Calculated properties

When the reaction [C5H7O2]* + Mo(PhEt)2 → [C5H7O2]Mo(PhEt)* + PhEt (Mo(PhEt)2 = bis(ethylbenzene)molybdenum) at a full inhibitor layer of acetylacetone (enol) (bound by Hacac + OH* → C5H7O2* + H2O; 3.6 per nm²), less one molecule per cell, on amorphous Al2O3 surface with an OH density of 7.2 nm⁻² (1.11 nm² cell, gas at 10 Pa) is calculated with transition-state theory on rev-vdW-DF2//r2SCAN+rVV10 (remark: not checked against measurements; one patch of a glass that a learned potential made; the slab has a lower form; with estimated vibrations), the Ea,des of the gaseous product at 250 °C (Arrhenius) is 0.51 eV and the log10 of the first-order rate constant for desorption of the gaseous product in s⁻¹ at 250 °C is 11.8.